Formula; System; Functional; Remark; Quadrupole coupling C_Q of ⁶⁷Zn [MHz]
a-InGaZnO4 (cooling rate 270 K/ps); "Zn atom (bonded to 4 O; 3.84 Å from the defect) at interstitial H (charge -1; as a hydroxyl; nearest metals Ga at 2.5 Å, In at 2.7 Å, Zn at 3.0 Å, In at 3.4 Å and In at 3.5 Å)"; LAK on r²SCAN geometries; "such values missed their lab check; a learned potential made the glass; it may ionize in a larger cell; metals trap two of the electrons, and in HSE06 such forms are almost never as stable as charge +1"; -22.3